Task: estimate the r²SCAN result for the Ta_Hf–Ba_Hf pair in monoclinic HfO2 (P21/c) (in the q = -1 charge state) (remark: such values missed their lab check).
Answer: initial-state shift in O 1s core-electron binding energy (ΔCEBE) from its perfect-crystal value, for a single atom 4.1 Å from the defect center -0.69 eV and initial-state shift in O 1s core-electron binding energy (ΔCEBE) from its perfect-crystal value, for a single atom 5.8 Å from the defect center -0.49 eV

Q: What does r²SCAN give for the N_O–Hf_Zr pair in monoclinic ZrO2 (O site (4 × Zr, 2.15–2.27 Å), q = -1) (remark: such values missed their lab check)?
A: The initial-state O 1s core-level binding energy shift relative to the pristine crystal for an atom 3.2 Å from the defect center (higher value of 2 inequivalent site types at that distance) is -0.20 eV, the initial-state O 1s BE shift vs. the perfect crystal (avg. of 2 atoms, 3.5 Å from defect center) is -0.20 eV, the initial-state shift in O 1s core-electron binding energy (ΔCEBE) from its perfect-crystal value, for a single atom 4.2 Å from the defect center is -0.20 eV, the initial-state shift in O 1s core-electron binding energy (ΔCEBE) from its perfect-crystal value, for a single atom 4.3 Å from the defect center is -0.26 eV and the initial-state shift in O 1s core-electron binding energy (ΔCEBE) from its perfect-crystal value, for a single atom 4.7 Å from the defect center is -0.23 eV.

Q: What does r²SCAN give for the Ta_Hf–Mg_Hf pair in HfZrO4 (Pc) (polar o-phase, (001) planes stacked Hf/Zr/Hf/Zr, q = -1) (remark: such values missed their lab check)?
A: The initial-state ΔEB(O 1s), defective minus perfect crystal, for a single atom 3.0 Å from the defect centre (lower signed value of 2 site types there) is -0.54 eV, the initial-state O 1s core-level binding energy shift relative to the pristine crystal for an atom 3.0 Å from the defect center (higher value of 2 inequivalent site types at that distance) is -0.47 eV, the initial-state shift in O 1s core-electron binding energy (ΔCEBE) from its perfect-crystal value, for a single atom 3.2 Å from the defect center is 0.14 eV, the initial-state shift in O 1s core-electron binding energy (ΔCEBE) from its perfect-crystal value, for a single atom 3.7 Å from the defect center is 0.27 eV, the initial-state shift in O 1s core-electron binding energy (ΔCEBE) from its perfect-crystal value, for a single atom 3.8 Å from the defect center is -0.57 eV and the initial-state ΔEB(O 1s), defective minus perfect crystal, for a single atom 3.9 Å from the defect centre (lower signed value of 2 site types there) is -0.15 eV.

Task: estimate the r²SCAN result for the S_O–S_O pair in monoclinic Ga2O3 (O site (3 × Ga, 1.84–1.94 Å), q = +2) (remark: such values missed their lab check).
Answer: oxygen 1s initial-state chemical shift in binding energy, referenced to the perfect lattice and averaged over the 2 atoms in the lower-valued of 2 distinct sets lying 2.8 Å from the centre of the defect 0.53 eV, initial-state O 1s core-level binding energy shift relative to the pristine crystal, averaged over 2 atoms at 2.8 Å from the defect center (higher value of 2 inequivalent site types at that distance) 0.76 eV, initial-state O 1s BE shift vs. the perfect crystal (avg. of 2 atoms, 3.4 Å from defect center) 0.66 eV and initial-state O 1s BE shift vs. the perfect crystal (avg. of 2 atoms, 3.7 Å from defect center) 0.93 eV

Q: What does r²SCAN give for the Y_La–N_O pair in A-type La2O3 (charge q = -1, host site O (CN 6, d(O–La) = 2.73 Å)) (remark: such values missed their lab check)?
A: The initial-state O 1s BE shift vs. the perfect crystal (avg. of 2 atoms, 2.4 Å from defect center) is -0.17 eV, the initial-state O 1s BE shift vs. the perfect crystal (avg. of 2 atoms, 3.1 Å from defect center) is -0.14 eV, the initial-state O 1s BE shift vs. the perfect crystal (avg. of 2 atoms, 3.3 Å from defect center) is -0.18 eV, the initial-state shift in O 1s core-electron binding energy (ΔCEBE) from its perfect-crystal value, for a single atom 3.5 Å from the defect center is -0.17 eV, the initial-state shift in O 1s core-electron binding energy (ΔCEBE) from its perfect-crystal value, for a single atom 3.7 Å from the defect center is -0.14 eV and the initial-state shift in O 1s core-electron binding energy (ΔCEBE) from its perfect-crystal value, for a single atom 4.3 Å from the defect center is -0.16 eV.

Q: What does r²SCAN give for the V_Y–Si_Y pair in cubic Y2O3 (Y site (6 × O, 2.25–2.33 Å), q = -2) (remark: such values missed their lab check)?
A: The initial-state shift in O 1s core-electron binding energy (ΔCEBE) from its perfect-crystal value, for a single atom 1.3 Å from the defect center is -0.50 eV, the initial-state shift in O 1s core-electron binding energy (ΔCEBE) from its perfect-crystal value, for a single atom 2.6 Å from the defect center is 0.39 eV, the initial-state shift in O 1s core-electron binding energy (ΔCEBE) from its perfect-crystal value, for a single atom 2.7 Å from the defect center is 0.38 eV, the initial-state shift in O 1s core-electron binding energy (ΔCEBE) from its perfect-crystal value, for a single atom 2.8 Å from the defect center is -1.22 eV, the initial-state ΔEB(O 1s), defective minus perfect crystal, for a single atom 3.2 Å from the defect centre (lower signed value of 2 site types there) is -1.26 eV and the initial-state O 1s core-level binding energy shift relative to the pristine crystal for an atom 3.2 Å from the defect center (higher value of 2 inequivalent site types at that distance) is -1.09 eV.